Computed values

compound & space group & system & theory & remark & result & experimental value \\
\hline
lithium bismuthate & R3c & at the lattice parameters of LiNbO3 & RS-DDH & - & calculated band gap Eg 2.24 eV & unstrained LiBiO3 (Pccn): band gap = 1.63 eV \\
SrTlO6Br & P312 & - & LDA & - & isotropic shear modulus μ (Hill approximation) 35.34 GPa; Hill Young's modulus EH 94.05 GPa; elastic stiffness c11 185.3 GPa; elastic stiffness c12 116.8 GPa; elastic stiffness c13 54.41 GPa & - \\
Cs2NaFeClF5 & I4mm & - & PET-OMat-S+D3(BJ) (machine-learned potential) & - & V/N 19.3 Å³ per atom & - \\
ordered Sn0.5Ge0.5S0.5Se0.5 & P2_1/m & - & r2SCAN+rVV10 & - & calculated band gap Eg 1.01 eV & - \\
Cu2HgGeSeTe3 & Cm & - & r²SCAN & doubtful: it includes the strain energy of another functional's geometry & formation energy from the elements -0.18 eV atom⁻¹ & - \\
MnSnS4 & P2/m & alternating spin-up and spin-down (010) planes & rev-vdW-DF2 & - & V/N 20.0 Å³ per atom & - \\
YI3 & - & sheet & HISS & - & valence band maximum below the vacuum level 6.69 eV & - \\
Os4Pd5 & I4/mmm & - & r²SCAN & - & D_calc 16.42 g cm⁻³; avg. NN distance rNN 2.627 Å; lattice parameter a 8.268 Å; unit cell dimension c 3.825 Å; Pd-site bond length averaged over the 12 nearest neighbours 2.765 Å & - \\